Simulation summary

1. IrNi4Ag (P3m1, #156): PBEsol minimum optical phonon frequency ω_min at the Γ point (imaginary modes negative) 47.44 cm^-1